Calculated properties

## BHBr2* dissociation to BHBr* + Br* at the (321) surface of molybdenum
rev-vdW-DF2 results
B-Br distance in the transition state (breaking bond): 2.35 Å
magnitude of the transition state's imaginary frequency (rigid slab): 95 cm-1
net Bader charge on the adsorbate in the transition state: -0.94 e
zero-point correction to the forward barrier: -0.01 eV